Calculated properties

Compound & System & Theory & Remark & Result \\
\hline
TiN(100) (clean surface) & reaction [C4H7O]* + HfCl4 → Cl* + [C4H7O]HfCl3* at a full inhibitor layer of butanal (bound by butanal → C4H7O* + ½ H2; 5.6 per nm²), 1.78 nm² cell & r²SCAN+rVV10 & not checked against measurements; in the adsorbed product the ligand only bridges to the surface & reaction energy (from the separated reactants to the adsorbed products) -0.09 eV \\
the reaction cyclo[CH2CH2CHCHCH]* → CpH* + H* on Si-terminated Mo3Si(110) & - & RPBE//rev-vdW-DF2 & not checked against measurements & reaction energy (each species adsorbed separately) 0.61 eV \\
SiH4* → SiH3* + H* step on the Si-terminated RhSi(011) slab (MnP prototype, axes b < a < c) & - & RPBE//rev-vdW-DF2 & not checked against measurements & reaction energy (each species adsorbed separately) -0.95 eV \\
the reaction SiI3N(CH3)2* → N(CH3)2* + SiI3* on Si-terminated tetragonal WSi2(112) & - & optB88-vdW//rev-vdW-DF2 & not checked against measurements & reaction energy (each species adsorbed separately) -1.22 eV \\